| Formula | Symmetry | System | Functional | Remark | Result |
|---|---|---|---|---|---|
| MoVS2Se2 | P-6m2 | +2.4% biaxial strain in the (0001) plane | PBE+D3(BJ) | - | N(E) within ~0.2 eV of EF 0.197 states/eV per atom; spin polarization ratio near the Fermi energy -27.25 %; largest atomic spin magnetic moment 0.877 Bohr magnetons; strain energy 13.61 meV atom⁻¹; half-trace of the in-plane stress tensor (compression negative) 4.952 GPa |
| Sc5AlN6 | No. 12 | biaxially strained by +1% in the (001) plane | PBE | - | maximum first-shell bond length around scandium 2.302 Å; lattice strain perpendicular to the (001) planes -0.512 % |
| Cd6SSe3Te2 | No. 12 | - | PBEsol | - | volume per atom 23.4 Å³/atom |
| RuCoNiGe6 | No. 156 | - | MACE-MPA-0 (machine-learned potential) | - | volume per atom 16.1 Å³/atom |
| Hf2Au | I4/mmm | +1.5% biaxial strain in the (001) plane | optB88-vdW | without LO-TO splitting | highest phonon wavenumber at q = 0 (without LO–TO splitting) 160 cm^-1 |
| MnS | No. 166 | - | LDA | - | computed electronic band gap 0.54 eV |
| 4H-SiC | P63mc | - | Tersoff (force field) | - | softest optical mode frequency at q = 0 (negative if unstable) 215.6 cm^-1 |
| B2NP | No. 156 | - | r²SCAN | - | volume per atom 8.8 Å³/atom |